Relaxed structures from a DFT study of the gas-phase abstraction Cu(iPr-amd) + NH2 → Cu(CH3CH(CH2)NC(CH3)NCH(CH3)CH3) + NH3; iPr-amd: N,N'-diisopropylacetamidinate

They can include metastable forms and fragments. Learned potentials proposed many of the starting structures.

The reactants' complex (8 C, 1 Cu, 19 H and 3 N atoms, doublet), relaxed in ωB97X-D3(BJ):
31
pbc="F F F"
Cu 1.407 0.352 0.893
C -1.795 -0.45 -1.226
H -1.55 -1.136 -2.05
H -2.534 -0.954 -0.584
H -2.255 0.452 -1.645
C -0.559 -0.128 -0.424
N 0.234 -1.046 0.109
C 0.139 -2.475 -0.11
H -0.916 -2.753 -0.298
C 0.973 -2.901 -1.323
H 0.636 -2.387 -2.236
H 0.909 -3.988 -1.494
H 2.03 -2.636 -1.159
C 0.596 -3.198 1.157
H -0.032 -2.912 2.014
H 0.549 -4.291 1.033
H 1.636 -2.918 1.392
N -0.119 1.091 -0.148
C -0.815 2.334 -0.41
H -1.297 2.292 -1.406
C -1.901 2.596 0.64
H -2.424 3.548 0.45
H -1.447 2.641 1.643
H -2.649 1.787 0.644
C 0.212 3.465 -0.439
H -0.268 4.436 -0.641
H 0.73 3.527 0.532
H 0.97 3.278 -1.214
N 2.86 0.712 1.883
H 2.88 0.817 2.889
H 3.798 0.845 1.529
